Calculated properties

| formula | space group | functional | formation energy [eV/atom] |
|---|---|---|---|
| Ag2ZnSiSeS3 | Cm | DFT-r2SCAN | -0.54 |
| C3HfZr2 | P-3m1 | DFT-r2SCAN | -1.03 |
| HfMg2Zr2 | I4/mmm | DFT-r2SCAN | -0.02 |
| BiIIn2Se4 | Pnma | r²SCAN+rVV10 | -0.61 |
| Be15S8SnTe8 | C2 | r²SCANh | -0.71 |
| CaMgZn | Amm2 | DFT-r2SCAN | -0.18 |
| BaNi4O8 | P-1 | r²SCAN+U | -1.26 |
| NiZnSn | F-43m | DFT-r2SCAN | -0.16 |